Q: What does r²SCAN+rVV10 give for rhombohedral Ge3N2 (space group No. 160)?
A: The N(E) within ~0.2 eV of E_F is 0.228 states/eV per atom.

Q: What does GGA-PBEsol give for rhombohedral RbSbF6 (space group No. 148) (-2.4% equibiaxial strain in (10-10))?
A: The calculated lowest direct bandgap is 5.045 eV.

Task: estimate the GGA-PBEsol result for orthorhombic ordered Sn0.5Si0.5O2 (space group No. 65) (under biaxial strain of +3% in the (001) plane, other dimensions fixed).
Answer: average nearest-neighbor distance 1.878 Å, shortest Si–neighbor distance in the first coordination shell 1.825 Å and maximum first-shell Si–neighbour separation r_max 1.877 Å

Q: What does revTPSS give for RuVCN (space group P63mc) (remark: doubtful: it includes the strain energy of another functional's geometry)?
A: The enthalpy of formation is -0.11 eV per atom.